Simulation summary

galena (PbS) in Fm-3m, (001) surface, t_film = 12.0 Å / PBEsol / EA 3.31 eV; vs measured: PbS (Fm-3m): electron affinity = 4.6 eV (300 K)
Si3H, 2D sheet, Br substituted for the outermost H atoms / HSE06 / ionization potential 5.78 eV
Pb3GeSi3C5 in P3m1, neutral Ge antisite on the Pb site (site 2 of 3), 36-atom supercell, elemental reference states / PBE / energy of formation -2.20 eV
HfO2 in Pca21, (100) surface, 10.4 Å film / PBE / ionization potential 7.13 eV
Ru3Ta in Pm-3m, vanadium incorporated on the Ta sublattice, substituted fraction x = 1/8 / r2SCAN / substitution energy E_sub 0.49 eV
Al2Ga2ScInN6 in Cm / PBE / ΔH_mix relative to InGa3Al2N6 (Cm) and InSc3Al2N6 (Cm) 11.46 meV/atom
ordered Na0.5Li0.5NbO3 in R3 / PBEsol / volume 11.9 A^3/atom
HfBaCCl in R3m, neutral missing Cl atom, calculated in a cell of 28 atoms / PBEsol / density of states N(E) averaged over approximately EF ± 0.4 eV 0.424 states/eV per atom
TiTaB4 in P6/mmm, neutral missing B atom, calculated in a cell of 24 atoms / r2SCAN / density of states N(E) averaged over approximately EF ± 0.4 eV 0.158 states/eV per atom
LiPt3CdZn3 in P-4m2 / r²SCAN+SOC / density of states N(E) averaged over approximately EF ± 0.4 eV 0.317 states/eV per atom
Ti2ZrO(100) slab in Cmmm, t_film = 9.3 Å / PBE / workfunction 3.83 eV
PtGe2 in Pnnm, neutral Pt-on-Ge antisite, 24-atom cell, Ge-rich / PBEsol / energy of formation 2.21 eV